Calculated properties

With DFT (r2SCAN), we obtain for the (001) surface of Sr2LaF8 in Immm (12.1 Å film) a surface energy per unit area of 0.7 J/m².

Calculations on a (100)-oriented surface of Be2Zn3SSe4 in I-4m2 (5.7 Å film) with r2SCAN+rVV10 yield an EA of 3.8 eV.

With DFT (PBEsol), we obtain for a (010)-oriented surface of CdHgZnSe3 in Cm (4.2 Å film) a surface energy per unit area of 0.2 J/m².

Calculations on a slab cut parallel to the (110) plane of InMnI3 (about 8 Å thick (on the ordered crystal's own axes), with Cl for the outermost I) with HSE12 yield an IP of 6.5 eV.

Calculations on neutral antisite Ni on the vanadium sublattice (Ni_V) in V6PtNi in Pm-3 (32-atom cell) with vdW-DF2 yield a density of states N(E) averaged over approximately E_F ± 0.4 eV of 1.260 states/eV per atom.

Calculations on the (10-11) surface of Au4Zn in R-3m (10.0 Å film) with TM (remark: doubtful: it includes the strain energy of another functional's geometry) yield a surface energy per unit area of 1.3 J/m².

Calculations on Mg4RhAu2Ag in R-3m with optPBE-vdW (remark: doubtful: it includes the strain energy of another functional's geometry) yield a ΔH_f of -0.5 eV per atom.

With DFT (PBEsol), we obtain for a sheet of TaSe2 an E_vac − E_F of 5.5 eV.

With AM05, we obtain for Y3AlO in R-3m a density of states N(E) averaged over approximately E_F ± 0.4 eV of 0.581 states/eV per atom.

With LAK, we obtain for Ba3Fe2PbO9 in P-3m1 a net spin moment of 0.5 μ_B/atom.

With hybrid DFT (HSE06), we obtain for a neutral vacancy on the F sublattice (V_F) in SrCrF4 in I4/mcm (24-atom cell) a largest atomic shift in the host crystal of 0.104 angstrom.

Calculations on the (100) surface of Sc4GeO8 in C2/m (5.0 Å film) with DFT-LDA yield a calculated direct band gap of 3.001 eV.